compound; symmetry; functional; result
LiGaO2; Fd-3m; DFT-r2SCAN; magnetic moment per atom 0.00 μ_B/atom
LiMgCdIn; F-43m; DFT-r2SCAN; "cohesive energy Ec 1.87 eV/atom; electronic DOS g(EF) 0.22 per eV per atom"
BaTe3; P-421m; r²SCAN+rVV10; magnetic moment per atom 0.00 μ_B/atom
KCdSn; P63/mmc; r²SCAN+rVV10; cell volume per atom 33.5 Å3/atom
CaCu2ThS4; P-3m1; DFT-r2SCAN; "ρ 5.10 g/cm³; cohesive energy Ec 4.89 eV/atom"
GaSbO4; Cmmm; DFT-r2SCAN; "m*_DOS,e 0.25 m₀; electron effective mass in the lightest direction 0.22 m₀; effective electron mass mn* in the direction of largest mass 0.30 m₀; vertical energy gap from the conduction band edge to the next band up 4.24 eV; valence-band DOS effective mass 1.45 m₀; mh* along the lightest direction 1.09 m₀"
Sr2TaTcO6; Fm-3m; DFT-r2SCAN; formation energy -2.85 eV/atom
ZnH4C4O4; C2; DFT-r2SCAN; formation energy -0.81 eV/atom